- the reaction CH2C(CH2)NCHC* → CH2C(CH2)N* + CHC* on Ni-terminated δ-Ni2Si(100) (axes b < a < c): harmonic transition-state theory on optB88-vdW//rev-vdW-DF2 (remark: the same calculation in rev-vdW-DF2 missed its lab check on barriers; the surface itself rearranges) log10 kf(200 °C) in s⁻¹ -0.2, log10 kf(300 °C) in s⁻¹ 2.3, log10 kf(400 °C) in s⁻¹ 4.0
- Hf(NH₃)Cl₂(ads) → Hf(NH₂)Cl₂(ads) + H(ads) on HfN(100) with mixed Hf/N termination: harmonic transition-state theory on r2SCAN+rVV10//rev-vdW-DF2 (remark: the same calculation in rev-vdW-DF2 missed its lab check on barriers; the program warned about an electronic state; the barrier may be too low, as DFT didn't follow the whole path) log10 kf(200 °C) in s⁻¹ 6.7, log10 kf(300 °C) in s⁻¹ 7.6, log10 kf(400 °C) in s⁻¹ 8.3, log₁₀(k_−1/s⁻¹), reverse step, per site with θ = 1 for each reacting adsorbate, T = 300 °C -3.4
- the reaction CN* → C* + N* on Si-terminated tetragonal WSi2(112): harmonic transition-state theory on optB88-vdW//rev-vdW-DF2 (remark: the same calculation in rev-vdW-DF2 missed its lab check on barriers; a much lower path may exist) log10 kf(200 °C) in s⁻¹ -10.8, log10 kf(300 °C) in s⁻¹ -6.9, log10 kf(400 °C) in s⁻¹ -4.2
- the reaction Ru(MeCp)* + H* → Ru* + MeCpH* on Ru(0001), MeCpH: 1-methylcyclopentadiene: harmonic transition-state theory on r2SCAN+rVV10//rev-vdW-DF2 (remark: the same calculation in rev-vdW-DF2 missed its lab check on barriers; the path may rise further; only an estimate, as no saddle converged) log10 of the forward reaction rate per site in s⁻¹ at unit coverages and 200 °C -4.1, log10 of the forward reaction rate per site in s⁻¹ at unit coverages and 300 °C -1.5, log10 of the forward reaction rate per site in s⁻¹ at unit coverages and 400 °C 0.2, log₁₀(k_−1/s⁻¹), reverse step, per site with θ = 1 for each reacting adsorbate, T = 300 °C 6.7
- AlH₃_ads → AlH₂_ads + H_ads on aluminum-terminated RuAl(100): harmonic transition-state theory on optB88-vdW//rev-vdW-DF2 (remark: the same calculation in rev-vdW-DF2 missed its lab check on barriers) log10 kf(200 °C) in s⁻¹ 4.8, log10 kf(300 °C) in s⁻¹ 6.3, log10 kf(400 °C) in s⁻¹ 7.3, log₁₀(k_−1/s⁻¹), reverse step, per site with θ = 1 for each reacting adsorbate, T = 300 °C 8.8, log10 of the probability of reaction per surface impingement from the gas at 300 °C 0.0
- PO* → O* + P* on Al/Ni-terminated NiAl(110): harmonic transition-state theory on optB88-vdW//rev-vdW-DF2 (remark: the same calculation in rev-vdW-DF2 missed its lab check on barriers) log10 kf(200 °C) in s⁻¹ 10.8, log10 kf(300 °C) in s⁻¹ 11.2, log10 kf(400 °C) in s⁻¹ 11.4, log₁₀(k_−1/s⁻¹), reverse step, per site with θ = 1 for each reacting adsorbate, T = 300 °C 3.5
- reaction Ti(Cp)* + H* → Ti* + CpH* on Al-terminated γ-TiAl(110): harmonic transition-state theory on rev-vdW-DF2 (remark: this method missed its lab check on barriers; only an estimate, as no saddle converged) log10 of the forward reaction rate per site in s⁻¹ at unit coverages and 200 °C -18.7, log10 of the forward reaction rate per site in s⁻¹ at unit coverages and 300 °C -13.1, log10 of the forward reaction rate per site in s⁻¹ at unit coverages and 400 °C -9.1, log₁₀(k_−1/s⁻¹), reverse step, per site with θ = 1 for each reacting adsorbate, T = 300 °C 11.3
- the reaction cyclo[CCH(O)CH2CH2CCHCH2CH]* + O* → cyclo[CCH(O)CH2CH2CCHCHCH]* + OH* on Rh(211): harmonic transition-state theory on rev-vdW-DF2 (remark: this method missed its lab check on barriers) log10 of the forward reaction rate per site in s⁻¹ at unit coverages and 200 °C -0.7, log10 of the forward reaction rate per site in s⁻¹ at unit coverages and 300 °C 1.7, log10 of the forward reaction rate per site in s⁻¹ at unit coverages and 400 °C 3.4, log₁₀(k_−1/s⁻¹), reverse step, per site with θ = 1 for each reacting adsorbate, T = 300 °C -5.4
- cyclo[CCHCHCHCHCH]* → CHCHCHCHCHC* on the N/Ti-terminated (100) surface of TiN: harmonic transition-state theory on rev-vdW-DF2 (remark: this method missed its lab check on barriers) log10 kf(200 °C) in s⁻¹ -10.3, log10 kf(300 °C) in s⁻¹ -6.4, log10 kf(400 °C) in s⁻¹ -3.7, log10 of the reverse rate coefficient in s⁻¹ at 300 °C 10.5
- surface decomposition of CH₃NH* to CH₂NH* + H* on the Al termination of θ-CuAl₂(001): harmonic transition-state theory on rev-vdW-DF2 (remark: this method missed its lab check on barriers; the barrier may be too low, as DFT didn't follow the whole path) log10 kf(200 °C) in s⁻¹ -0.7, log10 kf(300 °C) in s⁻¹ 1.7, log10 kf(400 °C) in s⁻¹ 3.4, log₁₀(k_−1/s⁻¹), reverse step, per site with θ = 1 for each reacting adsorbate, T = 300 °C 1.5
- the reaction NiCp2* → Ni(Cp)* + (Cp)* on Si-terminated NiSi2(111): harmonic transition-state theory on RPBE//rev-vdW-DF2 (remark: DFT didn't follow the whole path) log10 kf(200 °C) in s⁻¹ 6.2, log10 kf(300 °C) in s⁻¹ 7.4, log10 kf(400 °C) in s⁻¹ 8.3, log₁₀(k_−1/s⁻¹), reverse step, per site with θ = 1 for each reacting adsorbate, T = 300 °C -5.4, log10 of the probability of reaction per surface impingement from the gas at 300 °C -10.8
- CCH₂CH₂C* + O* → CCH₂CHC* + OH* step on the (111) surface of Ir: harmonic transition-state theory on RPBE//rev-vdW-DF2 log10 of the forward reaction rate per site in s⁻¹ at unit coverages and 200 °C -4.9, log10 of the forward reaction rate per site in s⁻¹ at unit coverages and 300 °C -1.8, log10 of the forward reaction rate per site in s⁻¹ at unit coverages and 400 °C 0.4, log₁₀(k_−1/s⁻¹), reverse step, per site with θ = 1 for each reacting adsorbate, T = 300 °C 3.6
- the reaction MoF4* → MoF3* + F* on Mo/Si-terminated tetragonal MoSi2(110): harmonic transition-state theory on r2SCAN+rVV10//rev-vdW-DF2 (remark: the same calculation in rev-vdW-DF2 missed its lab check on barriers) log10 kf(200 °C) in s⁻¹ 5.1, log10 kf(300 °C) in s⁻¹ 6.5, log10 kf(400 °C) in s⁻¹ 7.4, log₁₀(k_−1/s⁻¹), reverse step, per site with θ = 1 for each reacting adsorbate, T = 300 °C 5.8
- the reaction MoF6* → MoF5* + F* on Mo(110) precovered with 14.3 Zn per nm², 1.12 nm² cell: harmonic transition-state theory on optB88-vdW//rev-vdW-DF2 (remark: the same calculation in rev-vdW-DF2 missed its lab check on clean surfaces' barriers; DFT didn't follow the whole path; may be too fast, as any rise to the separated fragments isn't counted) log10 kf(200 °C) in s⁻¹ 3.4, log10 kf(300 °C) in s⁻¹ 4.9, log10 kf(400 °C) in s⁻¹ 5.9, log10 of the probability of reaction per surface impingement from the gas at 300 °C 0.0
- WHBr* → WH* + Br* on W(110): harmonic transition-state theory on r2SCAN+rVV10//rev-vdW-DF2 (remark: the same calculation in rev-vdW-DF2 missed its lab check on barriers) log10 kf(200 °C) in s⁻¹ 8.2, log10 kf(300 °C) in s⁻¹ 9.0, log10 kf(400 °C) in s⁻¹ 9.6, log₁₀(k_−1/s⁻¹), reverse step, per site with θ = 1 for each reacting adsorbate, T = 300 °C 11.0
- CH₃C(O)CHC(CH₂)O_ads → CH₃C(O)CHC(CH)O_ads + H_ads on silicon-terminated CoSi₂(111): harmonic transition-state theory on optB88-vdW//rev-vdW-DF2 (remark: the same calculation in rev-vdW-DF2 missed its lab check on barriers; the surface itself rearranges) log10 kf(200 °C) in s⁻¹ 5.1, log10 kf(300 °C) in s⁻¹ 6.5, log10 kf(400 °C) in s⁻¹ 7.5, log₁₀(k_−1/s⁻¹), reverse step, per site with θ = 1 for each reacting adsorbate, T = 300 °C 6.3
- the reaction CNH* → CN* + H* on Si-terminated Mo5Si3(110): harmonic transition-state theory on r2SCAN+rVV10//rev-vdW-DF2 (remark: the same calculation in rev-vdW-DF2 missed its lab check on barriers) log10 kf(200 °C) in s⁻¹ 6.4, log10 kf(300 °C) in s⁻¹ 7.5, log10 kf(400 °C) in s⁻¹ 8.4, log₁₀(k_−1/s⁻¹), reverse step, per site with θ = 1 for each reacting adsorbate, T = 300 °C 2.7
- reaction Ti(Cp)* + H* → Ti* + CpH* on Si-terminated C49-TiSi2(021) (axes a < c < b): harmonic transition-state theory on RPBE//rev-vdW-DF2 (remark: only an estimate, as no saddle converged) log10 of the forward reaction rate per site in s⁻¹ at unit coverages and 200 °C -12.9, log10 of the forward reaction rate per site in s⁻¹ at unit coverages and 300 °C -8.3, log10 of the forward reaction rate per site in s⁻¹ at unit coverages and 400 °C -5.0, log₁₀(k_−1/s⁻¹), reverse step, per site with θ = 1 for each reacting adsorbate, T = 300 °C 11.8
- reaction Al(C2H5)(EtCp)* → Al(EtCp)* + C2H5* on Al/Co-terminated CoAl(110): harmonic transition-state theory on RPBE//rev-vdW-DF2 (remark: the program warned about an electronic state) log10 kf(200 °C) in s⁻¹ -4.3, log10 kf(300 °C) in s⁻¹ -1.5, log10 kf(400 °C) in s⁻¹ 0.4
- reaction Ti(N(CH3)2)4* + H* → Ti(N(CH3)2)3* + HN(CH3)2* on Al-terminated Al3Ti(110): harmonic transition-state theory on rev-vdW-DF2 (remark: this method missed its lab check on barriers; only an estimate, as no saddle converged) log10 of the forward reaction rate per site in s⁻¹ at unit coverages and 200 °C 3.7, log10 of the forward reaction rate per site in s⁻¹ at unit coverages and 300 °C 5.5, log10 of the forward reaction rate per site in s⁻¹ at unit coverages and 400 °C 6.7, log₁₀(k_−1/s⁻¹), reverse step, per site with θ = 1 for each reacting adsorbate, T = 300 °C -5.0
- Ta(HCl)NCl₂* → TaNCl₂* + HCl* on the N-terminated ε-TaN(101̄1) surface: harmonic transition-state theory on rev-vdW-DF2 (remark: this method missed its lab check on barriers; freeing the products takes more than this barrier; no saddle was found on the path; a reactant or product has no intact minimum) log10 kf(200 °C) in s⁻¹ 12.9, log10 kf(300 °C) in s⁻¹ 13.0, log10 kf(400 °C) in s⁻¹ 13.1
- the reaction PF* → F* + P* on Si-terminated PtSi(011) (axes b < a < c): harmonic transition-state theory on RPBE//rev-vdW-DF2 log10 kf(200 °C) in s⁻¹ 8.5, log10 kf(300 °C) in s⁻¹ 9.2, log10 kf(400 °C) in s⁻¹ 9.6, log₁₀(k_−1/s⁻¹), reverse step, per site with θ = 1 for each reacting adsorbate, T = 300 °C -1.6
- CHOH(ads) → COH(ads) + H(ads) on Al₃Sc(111) with mixed Al/Sc termination: harmonic transition-state theory on rev-vdW-DF2 (remark: this method missed its lab check on barriers) log10 kf(200 °C) in s⁻¹ 0.8, log10 kf(300 °C) in s⁻¹ 3.1, log10 kf(400 °C) in s⁻¹ 4.7, log₁₀(k_−1/s⁻¹), reverse step, per site with θ = 1 for each reacting adsorbate, T = 300 °C 7.1
- cyclo[CH₂CH₂CH₂CH₂CH]* → cyclo[CH₂CH₂CH₂CHCH]* + H* on Ni(111): harmonic transition-state theory on optB88-vdW//rev-vdW-DF2 (remark: the same calculation in rev-vdW-DF2 missed its lab check on barriers) log10 kf(200 °C) in s⁻¹ 12.2, log10 kf(300 °C) in s⁻¹ 12.4, log10 kf(400 °C) in s⁻¹ 12.5, log₁₀(k_−1/s⁻¹), reverse step, per site with θ = 1 for each reacting adsorbate, T = 300 °C 7.3
- SiH₂Cl* → SiH₂* + Cl* on Cu(111): harmonic transition-state theory on RPBE//rev-vdW-DF2 log10 kf(200 °C) in s⁻¹ 7.2, log10 kf(300 °C) in s⁻¹ 8.1, log10 kf(400 °C) in s⁻¹ 8.7, log₁₀(k_−1/s⁻¹), reverse step, per site with θ = 1 for each reacting adsorbate, T = 300 °C 10.3
- SiHCl₃* → SiCl₃* + H* on Co(0001): harmonic transition-state theory on r2SCAN+rVV10//rev-vdW-DF2 (remark: the same calculation in rev-vdW-DF2 missed its lab check on barriers; the path may rise further; it probably has a faster way to split; only an estimate, as no saddle converged; further bonds break past the saddle) log10 kf(200 °C) in s⁻¹ 7.8, log10 kf(300 °C) in s⁻¹ 8.4, log10 kf(400 °C) in s⁻¹ 8.9, log₁₀(k_−1/s⁻¹), reverse step, per site with θ = 1 for each reacting adsorbate, T = 300 °C -5.5, log10 of the probability of reaction per surface impingement from the gas at 300 °C -3.2
- decomposition of H₂* to 2 H* on Si-terminated TaSi₂(101̄2): harmonic transition-state theory on RPBE//rev-vdW-DF2 (remark: DFT didn't follow the whole path) log10 kf(200 °C) in s⁻¹ 2.4, log10 kf(300 °C) in s⁻¹ 3.7, log10 kf(400 °C) in s⁻¹ 4.6, log₁₀(k_−1/s⁻¹), reverse step, per site with θ = 1 for each reacting adsorbate, T = 300 °C 3.6, log10 of the probability of reaction per surface impingement from the gas at 300 °C -8.1
- AlF(ad) + H(ad) → Al(ad) + HF(ad) on Al/Rh-terminated RhAl(110): harmonic transition-state theory on RPBE//rev-vdW-DF2 (remark: no saddle was found on the path) log10 of the forward reaction rate per site in s⁻¹ at unit coverages and 200 °C -12.5, log10 of the forward reaction rate per site in s⁻¹ at unit coverages and 300 °C -7.7, log10 of the forward reaction rate per site in s⁻¹ at unit coverages and 400 °C -4.3
- fragmentation of surface-bound Mo(NH₂)Br₄ into surface-bound MoBr₄ and NH₂ on the (001) face of beta-Mo₂N terminated by molybdenum and nitrogen: harmonic transition-state theory on optB88-vdW//rev-vdW-DF2 (remark: the same calculation in rev-vdW-DF2 missed its lab check on barriers) log10 kf(200 °C) in s⁻¹ 4.6, log10 kf(300 °C) in s⁻¹ 6.0, log10 kf(400 °C) in s⁻¹ 7.1, log₁₀(k_−1/s⁻¹), reverse step, per site with θ = 1 for each reacting adsorbate, T = 300 °C 1.2
- HN(CH₃)₂_ads → N(CH₃)₂_ads + H_ads on silicon-terminated Mo₃Si(110): harmonic transition-state theory on RPBE//rev-vdW-DF2 log10 kf(200 °C) in s⁻¹ 2.7, log10 kf(300 °C) in s⁻¹ 4.5, log10 kf(400 °C) in s⁻¹ 5.9, log₁₀(k_−1/s⁻¹), reverse step, per site with θ = 1 for each reacting adsorbate, T = 300 °C 7.2, log10 of the probability of reaction per surface impingement from the gas at 300 °C -10.2
- loss of SiCl₂ from cyclo[C(CH₂CH₃)(SiCl₂)CHCHCHCH](a) to give EtCp(a) + SiCl₂(a) on NiSi (Ni/Si-terminated (111) surface): harmonic transition-state theory on RPBE//rev-vdW-DF2 (remark: a lower path, on which other bonds change too, may exist; a much lower path may exist) log10 kf(200 °C) in s⁻¹ -3.4, log10 kf(300 °C) in s⁻¹ -0.4, log10 kf(400 °C) in s⁻¹ 1.7, log₁₀(k_−1/s⁻¹), reverse step, per site with θ = 1 for each reacting adsorbate, T = 300 °C -5.8